Compound	Symmetry	Case	Theory	Result
Ba3Hf3Sb2P4	P-1	-	DFT (r2SCAN)	density of states within about 0.4 eV of the Fermi level 0.203 states/eV per atom
TiMnTe4	P-3m1	+1.5% shear deformation between [11-20] and [0001]	r2SCAN+rVV10	density of states within about 0.2 eV of the Fermi level 0.489 states/eV per atom; spin polarisation near the Fermi level 53.37 %; largest spin moment on one atom 3.620 μB; energy relative to the unstrained cell 0.201 meV/atom; shear stress 0.165 GPa
Ba2PdO4	Cmmm	-	r2SCAN+D3(BJ)	volume 19 Å³/atom
In3NPAs	P3m1	at 2 gigapascals	DFT-PBEsol	density of states within about 0.2 eV of the Fermi level 0.119 states/eV per atom